{"compound": "h-BN", "space_group": "P63/mmc", "system": "B on N's site next to B on N's site, at the measured lattice, charge +1, spin 1/2, about Cs symmetry, nucleus: N with 3 B at 1.45 Å, 3.56 Å from the atom with the most spin, mean of 2 alike", "method": "DD-PBE0 on HSE06 geometries", "isotropic part of the nitrogen-14 hyperfine tensor [MHz]": 2.73, "nitrogen-14 anisotropic hyperfine parameter (A∥ − a)/2 [MHz]": 1.64, "¹⁴N nuclear quadrupole coupling constant [MHz]": 0.09, "integrated spin magnetization in the atom's Voronoi volume [electrons]": 0.030}
{"compound": "a-InGaO (In:Ga = 1:2)", "system": "O atom (bonded to 3 Ga; 2.59 Å from the defect) at interstitial H (charge -1; as a hydroxyl; nearest metals Ga at 2.4 Å, Ga at 2.5 Å, Ga at 2.6 Å, Ga at 2.6 Å and In at 2.8 Å)", "method": "LAK on r2SCAN geometries", "remark": "such values missed their lab check; a learned potential made the glass; metals trap two of the electrons, and in HSE06 such forms are almost never as stable as charge +1; includes a lasting rearrangement of the glass", "¹⁷O C_Q [MHz]": 5.26}
{"compound": "(Be, Hf)-codoped w-GaN with Be on 4.17% and Hf on 4.17% of cation sites", "system": "cell and ions relaxed to zero stress, single Ga44Be2Hf2N48 SQS cell", "method": "HSE", "remark": "not checked against measurements", "cell parameter a [Å]": 3.188, "unit-cell edge c [Å]": 5.166}
{"compound": "gaseous TeMe(vinyl)", "system": "name: methyl(vinyl)tellurium", "method": "G0W0@ωB97X-D3(BJ)//ωB97X-D3(BJ)", "remark": "not checked against measurements", "binding energy of the occupied level numbered 2 from the HOMO, degenerate sets counted once [eV]": 10.6, "binding energy of the occupied level numbered 3 from the HOMO, degenerate sets counted once [eV]": 10.8, "binding energy of the occupied level numbered 4 from the HOMO, degenerate sets counted once [eV]": 11.5, "binding energy of the occupied level numbered 5 from the HOMO, degenerate sets counted once [eV]": 14.1, "binding energy of the occupied level numbered 6 from the HOMO, degenerate sets counted once [eV]": 14.8, "binding energy of the occupied level numbered 7 from the HOMO, degenerate sets counted once [eV]": 14.9}
{"compound": "gaseous Pt(MeCp)Me2", "system": "name: dimethyl(methylcyclopentadienyl)platinum", "method": "G0W0@ωB97X-D3(BJ)//ωB97X-D3(BJ)", "remark": "not checked against measurements", "binding energy of the occupied level numbered 7 from the HOMO, degenerate sets counted once [eV]": 9.8, "binding energy of the occupied level numbered 8 from the HOMO, degenerate sets counted once [eV]": 10.6, "binding energy of the occupied level numbered 9 from the HOMO, degenerate sets counted once [eV]": 11.0, "binding energy of the occupied level numbered 10 from the HOMO, degenerate sets counted once [eV]": 11.8, "binding energy of the occupied level numbered 11 from the HOMO, degenerate sets counted once [eV]": 12.7, "binding energy of the occupied level numbered 12 from the HOMO, degenerate sets counted once [eV]": 12.9}
{"compound": "wurtzite CdSe", "system": "cadmium-site platinum (Pt_{Cd})", "method": "DD-RSH-CAM", "emission FWHM at 300 K for electron capture in charge state +1 [eV]": 0.32}
{"compound": "cubic Y2O3", "system": "silicon–vacancy complex (Si_{Y}–V_{Y}), charge -1, spin 1/2, on the Y site with 6 O at a mean 2.28 Å and the Y site with 6 O at a mean 2.28 Å, about C1 symmetry, nucleus: Y with 6 O at 2.24 to 2.35 Å, 5.32 Å from the atom with the most spin", "method": "DD-PBE0 on HSE06 geometries", "remark": "this charge is never the stable one", "integrated spin magnetization in the atom's Voronoi volume [electrons]": 0.001}
{"compound": "a bilayer of WSSe (Se-W-S from the bottom) on WSSe (S-W-Se from the bottom) in AbA BcB stacking", "system": "under a vertical pressure of 8 GPa, sites lettered from the bottom, anions in capitals", "method": "rev-vdW-DF2", "remark": "not checked against measurements; sensitive to the choice of valence shells", "interlayer spacing d (between the facing atomic planes) [Å]": 2.716}
{"compound": "β-Si3N4", "system": "hafnium–oxygen complex (Hf_{Si}–O_{N}), charge 0, spin 1/2, on the N site with 3 Si at a mean 1.73 Å, about Cs symmetry, nucleus: Si with 1 O at 1.70 Å and 3 N at 1.70 to 1.75 Å, 2.96 Å from the atom with the most spin", "method": "r2SCAN on HSE06 geometries", "remark": "this charge is never the stable one; the isotropic part lacks core polarization", "A_iso(²⁹Si) [MHz]": -12.5, "A_dip(²⁹Si) (A∥ = A_iso + 2A_dip) [MHz]": -0.71}
{"compound": "bilayer of BiTeBr (Te-Bi-Br from the bottom) on BiTeBr (Br-Bi-Te from the bottom) in AcB AcB stacking", "system": "sites labeled bottom to top, uppercase for anions and lowercase for cations", "method": "rev-vdW-DF2", "remark": "not checked against measurements", "valence band edge E_v relative to the vacuum above the top surface [eV]": -6.201, "CBM energy referenced to the top-surface vacuum level [eV]": -5.090}
{"compound": "H/Ge(100)-(2×1) with H-Ge-Ge-H dimers", "system": "etch step (*Ge)2(*GeH)Ge• + PF5(g) → (*Ge)2(*GeH)GeF + PF4(g) (the dangling bond taking F from PF5), 1.28 nm² surface cell", "method": "HSE06-D3(BJ)//r2SCAN+rVV10", "remark": "this method missed its lab check on barriers; a state is metallic, and so sensitive to the k-mesh; its electronic state is in doubt; other bonds change too; semilocal DFT tends to lower or remove radicals' barriers", "activation barrier relative to the adsorbed reactants [eV]": 0.83, "barrier height relative to the separated reactants [eV]": 0.62, "reverse barrier height measured from the adsorbed product state [eV]": 0.61, "overall energy barrier (largest increase from any state to a subsequent one, including desorption) [eV]": 0.96}
{"compound": "amorphous Ga-Zn oxide (Ga:Zn = 2:1)", "system": "O atom (bonded to 1 Ga and 2 Zn at 1.85 to 1.94 Å), defect-free, quenched sample 8", "method": "LAK on r2SCAN geometries", "remark": "such values missed their lab check; a learned potential made the glass", "¹⁷O C_Q [MHz]": 4.66}